Relaxed structures from a DFT study of the reaction cyclo[CCCHCHCH]* → CHCHCCCH* on Co/Si-terminated CoSi(100) precovered with 16.2 Si per nm²

They can include metastable forms and reference structures, such as a clean host or a free molecule. Learned potentials proposed many of the starting structures, and made any amorphous part.

A slab (Co48Si67), relaxed in rev-vdW-DF2 with the first 48 atoms held:
115
Lattice="12.4992 0 0 -3.1248 9.3744 0 0 0 25" pbc="T T F"
Co 0 2.219 6
Co 6.25 2.219 6
Co 3.125 5.344 6
Co 9.374 5.344 6
Co 0 8.469 6
Co 6.25 8.469 6
Si 0.983 0 6.055
Si 7.232 0 6.055
Si 4.107 3.125 6.055
Si 10.357 3.125 6.055
Si 0.983 6.25 6.055
Si 7.232 6.25 6.055
Si 4.687 0.58 6.874
Si 10.937 0.58 6.874
Co 2.468 1.562 6.929
Co 8.718 1.562 6.929
Si 1.562 3.704 6.874
Si 7.812 3.704 6.874
Co -0.657 4.687 6.929
Co 5.593 4.687 6.929
Si -1.562 6.829 6.874
Si 4.687 6.829 6.874
Co 2.468 7.812 6.929
Co 8.718 7.812 6.929
Co 4.687 2.468 8.21
Co 10.937 2.468 8.21
Co 1.562 5.593 8.21
Co 7.812 5.593 8.21
Co -1.562 8.718 8.21
Co 4.687 8.718 8.21
Si 0.58 1.562 8.264
Si 6.829 1.562 8.264
Si 3.704 4.687 8.264
Si 9.954 4.687 8.264
Si 0.58 7.812 8.264
Si 6.829 7.812 8.264
Co 5.344 0 9.139
Co 11.594 0 9.139
Si 3.125 0.983 9.084
Si 9.374 0.983 9.084
Co 2.219 3.125 9.139
Co 8.469 3.125 9.139
Si 0 4.107 9.084
Si 6.25 4.107 9.084
Co -0.906 6.25 9.139
Co 5.344 6.25 9.139
Si 3.125 7.232 9.084
Si 9.374 7.232 9.084
Co 0.021 2.223 10.449
Co 6.233 2.205 10.427
Co 3.114 5.328 10.437
Co 9.38 5.337 10.426
Co -0.001 8.456 10.44
Co 6.257 8.466 10.418
Si 0.994 0.006 10.501
Si 4.098 3.126 10.491
Si 10.366 3.127 10.468
Si 0.983 6.233 10.505
Si 7.244 6.258 10.48
Si 4.102 9.373 10.465
Si 4.682 0.585 11.276
Si 10.942 0.577 11.278
Co 8.715 1.564 11.321
Si 1.58 3.701 11.348
Si 7.803 3.719 11.257
Co -0.63 4.674 11.346
Co 5.602 4.7 11.303
Si -1.567 6.848 11.281
Si 4.689 6.824 11.263
Co 8.749 7.834 11.349
Co 2.469 1.566 11.378
Co 2.466 7.786 11.371
Co 10.96 2.397 12.624
Co 4.696 8.662 12.621
Si 6.828 1.527 12.717
Co 4.689 2.486 12.674
Si 9.942 4.62 12.723
Si 3.762 4.725 12.739
Co 7.838 5.6 12.651
Si 6.874 7.844 12.677
Si 0.612 1.531 12.804
Co 1.595 5.55 12.769
Si 0.595 7.772 12.781
Co -1.537 8.72 12.757
Si 6.267 4.032 13.421
Co -0.959 6.145 13.43
Si 3.194 0.898 13.496
Si 9.303 0.939 13.467
Co 8.396 3.082 13.475
Si -0.036 4.025 13.533
Co 5.433 6.264 13.526
Si 9.396 7.186 13.504
Co 2.214 9.338 13.464
Si 3.14 7.169 13.564
Co 11.458 0.009 13.688
Co 2.277 3.128 13.742
Si 11.416 2.192 14.945
Si 5.089 8.157 14.863
Si 4.474 3.044 15.07
Si 7.2 6.109 15.1
Si 2.172 5.098 15.152
Si 0.328 6.459 15.211
Si -1.261 9.051 15.224
Si 5.879 1.18 15.342
Si 8.739 4.316 15.34
Si 1.19 1.898 15.437
Si 10.44 6.027 15.474
Si 1.247 8.71 15.531
Si 8.146 2.052 15.625
Si 5.04 5.312 15.685
Si 8.423 8.049 15.692
Si 9.919 0.453 15.841
Si 3.29 7.098 16.097
Si 2.628 3.294 16.559
Si -2.156 7.813 17.086
